- CsKRbSb [#216]: r2SCAN meta-GGA (remark: without LO-TO splitting) top optical phonon 98 cm-1
- Al2GeSi [#8]: GGA-PBEsol (remark: doubtful) mean Fermi velocity 8.859 10⁵ m/s
- RbK2ScCl6 [R-3]: GGA-PBEsol shear modulus (Hill average) 6.53 GPa, Young's modulus (Hill average) 17.30 GPa, elastic constant C11 29.48 GPa, elastic constant C12 14.99 GPa, elastic constant C13 10.36 GPa, elastic constant C33 21.18 GPa
- Ga4Sb3P [P-43m], -3% uniaxial strain along [111]: CHGNet 0.3.0 (machine-learned potential) volume 27 Å³/atom
- AgCdZr6 [#200]: MS1 density of states within about 0.2 eV of the Fermi level 1.094 states/eV per atom
- MnMoTi [#74]: GGA-PBEsol bulk modulus 203 GPa
- Mg2Pb2S5Sn [#160], -2.4% uniaxial strain along [0001]: HISS theoretical band gap 1.1 eV
- C8GeSi7 [#115]: TASK (remark: doubtful) mean electron mass 0.31 m_e